## cubic zinc telluride (F-43m, no. 216), carbon interstitial
DD-RSH-CAM results
d_min(C–Zn), q = +2: 1.94 angstrom
d_min(C–Zn), q = +1: 1.92 angstrom
d_min(C–Zn), q = 0: 1.96 angstrom
d_min(C–Zn), q = -1: 1.92 angstrom
d_min(C–Zn), q = -2: 1.96 angstrom